According to rev-vdW-DF2, the reaction RuCp2* → Ru(Cp)* + (Cp)* on Ru(0001) precovered with 3.8 NH per nm² (surface cell area 1.59 nm²) (remark: the saddle is mainly another motion than the bond's breaking) has a length of the breaking Ru-C bond in the transition state of 2.19 Å, an absolute value of the transition-state imaginary frequency, frozen slab of 52 cm-1, a net Bader charge on the adsorbate in the activated complex of -0.26 e and a change in forward activation energy on including zero-point energy of -0.19 eV. According to rev-vdW-DF2, the reaction Ru(CO)3* → Ru(CO)2* + CO* on Ru/Si-terminated CsCl-type RuSi(110) has a length of the breaking Ru-C bond in the transition state of 2.52 Å, an absolute value of the transition-state imaginary frequency, frozen slab of 37 cm-1, a net Bader charge on the adsorbate in the activated complex of -0.50 e and a change in forward activation energy on including zero-point energy of 0.01 eV.